Simulation summary

* ordered MoS<sub>1.5</sub>Se<sub>0.5</sub> (space group Pm), nanosheet, layer count 4: rVV10 cleavage energy E<sub>cl</sub> 0.50 J m-2
* B2 ScAg (space group Pm-3m), (110) surface, 14.4 Å film: r²SCAN+rVV10 electron work function 3.81 eV
* ordered Mg<sub>0.5</sub>Zn<sub>0.5</sub>O (space group Pm), N-on-O substitution (N<sub>O</sub>) (site 6 of 8), doped with 12.5% nitrogen: DFT-PBE (remark: doubtful) maximum local spin moment 0.535 μB
* (100)-oriented ordered AlSe<sub>0.5</sub>S<sub>0.5</sub> surface (space group Pmn2<sub>1</sub>), 7.5 Å thick layer: DFT (LDA) computed band gap E<sub>g</sub> 1.45 eV
* ScSi2TaO8 (space group I-4m2), neutral O vacancy (site 1 of 2), 36-atom cell, from the pure elements: rSCAN (remark: doubtful: it includes the strain energy of another functional's geometry) defect formation energy 6.20 eV
* GaAlO3, Hg substituting for Ga in a sheet, 1 in 7: DFT-PBEsol lattice parameter a 3.001 Å, distance between the outermost atomic planes 4.665 Å, ⟨d<sub>NN</sub>⟩ (dopant site, 4-fold coordination) 2.184 Å, relative variation of the area per atom 1.872 %
* CdAlGaSe4 (space group C2): DFT-PBEsol energy relative to the composition-weighted average of CdGa<sub>2</sub>Se<sub>4</sub> and CdAl<sub>2</sub>Se<sub>4</sub> in their I-4 forms 0.299 meV atom⁻¹
* GaReBe<sub>4</sub> (space group F-43m), Zn-on-Ga substitution (Zn<sub>Ga</sub>), 1 out of 4: DFT-PBEsol substitution energy 0.34 eV
* SnCu<sub>3</sub> (space group P6<sub>3</sub>/mmc), Zn-on-Sn substitution (Zn<sub>Sn</sub>), 1 out of 6: PET-OMat-S (machine-learned potential) substitution energy -0.13 eV
* HfTiO4 (space group P21/m), F substituting for O (site 2 of 4), 12.5% F: DFT-PBEsol computed largest E<sub>g</sub> near the Fermi energy 2.992 eV, computed energy gap between occupied and unoccupied states 0.000 eV; vs measured: HfTiO4 (orthorhombic, Pbcn): optical gap = 3.42 eV (nanostructure, nanocrystalline sputtered film, allowed indirect transition, optical transmission)
* Ca2CuO2Cl2 (space group I4/mmm): AM05 (remark: doubtful: it includes the strain energy of another functional's geometry) formation enthalpy -2.09 eV per atom
* ordered Ga<sub>0.125</sub>Al<sub>0.875</sub>As<sub>0.5</sub>Sb<sub>0.5</sub> (space group P1), neutral As on the Sb site (As<sub>Sb</sub>) (site 2 of 4), supercell of 32 atoms: PBE0@PBE computed largest E<sub>g</sub> near the Fermi energy 1.913 eV, computed energy gap between occupied and unoccupied states 1.913 eV
* (10-10)-oriented ZnPbSSe surface (space group P6<sub>3</sub>mc), 6.8 Å thick layer: DFT-r2SCAN γ<sub>surf</sub> 0.15 J m-2
* ordered Al<sub>0.75</sub>In<sub>0.25</sub>P<sub>0.75</sub>As<sub>0.25</sub> (space group Amm2): MACE-MPA-0 (machine-learned potential) average volume per atom 22.6 Å^3/atom
* ordered GaSe<sub>0.5</sub>S<sub>0.5</sub> (space group P-3m1), nanosheet, layer count 3: PBE+D3 cleavage energy E<sub>cl</sub> 0.27 J m-2
* lonsdaleite (C) (space group P63/mmc), (0001) surface, 10.4 Å film, hydrogen-capped: DFT-r2SCAN excess energy per unit surface area vs. the bulk and free H<sub>2</sub> molecules -1.022 J m-2